Within r²SCAN, the (010) surface of Pd4Au3 [Immm] (9.9 Å film) is found to have a surface energy γ of 1.5 J m-2.

The (11-20) surface of CoCu2Al [R3m] (6.5 Å film) was studied in PET-OMat-S (machine-learned potential), where its surface energy γ equals 1.6 J m-2.

Within GGA-PBEsol, Sc₅AsTe₅ (1 0 0) [C2/m] (12.0 Å film) is found to have a surface energy γ of 1.0 J m-2.

Within r²SCAN, BeCN₂ (1 0 0) [I-4m2] (11.8 Å film) is found to have a surface energy γ of 0.5 J m-2.

AgZn₄ (0 0 1) [C2/m] (11.6 Å film) was studied in r²SCAN, where its surface energy γ equals 0.9 J m-2.

Al₃PAs₂ (1 0 0) [Cmc2₁] (11.9 Å film) was studied in SevenNet-0 (machine-learned potential), where its surface energy γ equals 0.6 J m-2.

AuCu₃In (0 0 1) [Imma] (12.7 Å film) was studied in LDA (remark: doubtful: it includes the strain energy of another functional's geometry), where its surface energy γ equals 1.7 J m-2.

Within GGA-PBEsol, Li₂BaCaP₂ (11-20) [P-3m1] (11.0 Å film) is found to have a surface energy γ of 0.8 J m-2.

Within HSE, MgHf₄N₅ (0 0 1) [I4/m] (8.9 Å film) (remark: doubtful: it includes the strain energy of another functional's geometry) is found to have a surface energy γ of 1.5 J m-2.

SnSi₄C₂Ge₃ (1 0 0) [Imm2] (3.5 Å film) was studied in r²SCAN, where its surface energy γ equals 0.8 J m-2.

Within r²SCAN, HgZn₂S₃ (0 1 0) [Cmc2₁] (10.2 Å film) is found to have a surface energy γ of 0.5 J m-2.

Within r²SCAN, HgZn₄SeTe₄ (0 1 0) [Cm] (6.4 Å film) is found to have a surface energy γ of 0.3 J m-2.

HgGaSbTe (11-20) [R3m] (11.1 Å film) was studied in N12-SX (remark: doubtful: it includes the strain energy of another functional's geometry), where its surface energy γ equals 0.3 J m-2.

Within PET-MAD-S 1.6 (machine-learned potential), RbAuCdS₂ (0 0 1) [Pcca] (7.0 Å film) is found to have a surface energy γ of 0.5 J m-2.

The (010) surface of SrPd2Al [Pmmn] (13.8 Å film) was studied in LDA (remark: doubtful: it includes the strain energy of another functional's geometry), where its surface energy γ equals 1.3 J m-2.

RhPdZnGa (1 1 0) [P4mm] (12.9 Å film) was studied in r²SCAN, where its surface energy γ equals 1.4 J m-2.

Within r²SCAN, Y₃Pt₂AuZn₃ (10-10) [P-62m] (18.9 Å film) is found to have a surface energy γ of 1.6 J m-2.

Within LDA, MoCoNi₂Si₅ (1 0 0) [Imm2] (7.6 Å film) (remark: doubtful: it includes the strain energy of another functional's geometry) is found to have a surface energy γ of 1.9 J m-2.

FrLuS₂ (11-20) [P6₃/mmc] (9.9 Å film) was studied in HSE, where its surface energy γ equals 0.5 J m-2.

TiVN (1 0 0) [P4/nmm] (7.5 Å film) was studied in GGA-PBEsol, where its surface energy γ equals 3.0 J m-2.

Within MACE-MPA-0 (machine-learned potential), Ta₂Nb₅ (1 1 0) [I4/mmm] (9.3 Å film) is found to have a surface energy γ of 2.1 J m-2.

Within GGA-PBEsol, AgCuIn₂S₄ (1 0 0) [I-42m] (8.5 Å film) is found to have a surface energy γ of 1.0 J m-2.

Within HSE, La₃Ag₃In (0 0 1) [P-1] (14.6 Å film) (remark: doubtful: it includes the strain energy of another functional's geometry) is found to have a surface energy γ of 0.8 J m-2.

VAl₅ (10-10) [P6₃22] (8.4 Å film) was studied in HSE (remark: doubtful: it includes the strain energy of another functional's geometry), where its surface energy γ equals 1.5 J m-2.

Within GGA-PBEsol, Pd₅Se (1 0 0) [C2/m] (3.8 Å film) is found to have a surface energy γ of 1.7 J m-2.

AuCu₂ (0 0 1) [I4₁/amd] (17.2 Å film) was studied in MACE-MPA-0 (machine-learned potential), where its surface energy γ equals 0.9 J m-2.

BeZnS₂ (1 0 0) [Pna2₁] (6.2 Å film) was studied in r²SCAN+D3(BJ), where its surface energy γ equals 0.7 J m-2.

The (010) surface of LiCaGaN2 [P21/c] (6.9 Å film) was studied in PET-OMat-S (machine-learned potential), where its surface energy γ equals 1.2 J m-2.

The (11-20) surface of BaZnAl2 [R-3m] (8.6 Å film) was studied in AM05 (remark: doubtful: it includes the strain energy of another functional's geometry), where its surface energy γ equals 0.8 J m-2.

Within r²SCAN, SrPt₂Si (11-20) [P6₂22] (10.3 Å film) is found to have a surface energy γ of 1.4 J m-2.

Within GGA-PBEsol, SrMgPt₂Sn (1 0 0) [I-4m2] (8.7 Å film) is found to have a surface energy γ of 1.0 J m-2.

Within HSE12, the (010) surface of ZrTi4Ir [C2/m] (4.5 Å film) (remark: doubtful: it includes the strain energy of another functional's geometry) is found to have a surface energy γ of 2.0 J m-2.